Calculations on Er substituting for Mg in zinc-blende MgSe [F-43m] (1 in 27) with PBEsol (remark: doubtful) yield a net magnetic moment of the simulation cell (spin only) of 2.25 μB and a highest spin magnetic moment among all atomic sites of 2.255 μB. Calculations on a (100)-oriented surface of Y2VAsO8 [No. 119] (3.5-Å-thick slab) with r2SCAN yield an electron affinity (EA) of 3.50 eV. Calculations on Cs2SbOF5 [No. 107] with PBEsol (remark: without LO-TO splitting) yield a highest Γ-point phonon frequency of 769 cm-1. With r2SCAN, we obtain for Sc2Cu3 [No. 139] an elastic stiffness c33 of 143.3 GPa, an elastic stiffness c44 of 51.04 GPa, a VRH Poisson's ratio of 0.326, an isotropic aggregate VP of 5.181 km/s, a S-wave velocity of the polycrystalline material of 2.635 km/s and a Debye temperature derived from elastic moduli of 350.9 K. With HISS, we obtain for the Rb_Fr defect in FrLiMgTe2 [No. 119] (site fraction 1/5) a calculated max. energy gap near EF of 3.465 eV and a calculated energy gap between occupied and unoccupied states of 3.465 eV. With HSE06, we obtain for a (100)-oriented surface of RbK2OsO4 [No. 119] (12.7-Å-thick slab) a valence band maximum below the vacuum level of 4.26 eV. With r2SCAN, we obtain for ScRhPtZn [F-43m] a volume per atom of 15.3 Å³ per atom. With PBEsol, we obtain for the Zn_Al defect (next to 4 Al, 2 Nb and 6 Ti) in Ti5NbAl6 [No. 71] (site fraction 1/18) a DOS near EF (about ±0.4 eV) of 0.813 states/eV per atom. With r2SCAN, we obtain for the (100) surface of Hf3Si2 [P4/mbm] (17.4 Å film) an E_surf of 2.48 J/m^2. With r2SCAN+D3(BJ), we obtain for the neutral V_In defect (site 2 of 8) in In8Se7S [No. 156] (relative to the pure elements, supercell of 48 atoms) an E_form of 2.86 eV. With rev-vdW-DF2, we obtain for Zr3Pd2Al [No. 123] a DOS near EF (about ±0.4 eV) of 0.884 states/eV per atom. Calculations on aluminum antimonate [No. 12] with HSE06 yield a ΔHf of -2.09 eV atom⁻¹. With HSE06, we obtain for the neutral Ag_Se defect (3-fold site) in a sheet of AgBSe2 (32-atom supercell) (remark: doubtful) a valence band maximum below the vacuum level of 4.71 eV. With PBE0-1/3, we obtain for the Ni_Zn defect in chalcopyrite zinc tin arsenide [No. 122] (site fraction 1/8) (remark: doubtful: a hybrid seldom loses a moment, so this one has probably kept a false state from its start) a calculated max. energy gap near EF of 0.274 eV, a calculated energy gap between occupied and unoccupied states of 0.000 eV, a net magnetic moment of the simulation cell (spin only) of 0.000 μB and a highest spin magnetic moment among all atomic sites of 0.003 μB. Experimentally, undoped ZnSnAs2 (chalcopyrite, I-42d) has a band gap of 0.73 eV (at Γ). With SOGGA, we obtain for Ag12In6Sn [No. 148] a DOS near EF (about ±0.4 eV) of 0.328 states/eV per atom. Calculations on a (11-20)-oriented surface of IrRh2Pt [No. 166] (5.4-Å-thick slab) with HSE12s (remark: doubtful: it includes the strain energy of another functional's geometry) yield an E_surf of 2.81 J/m^2.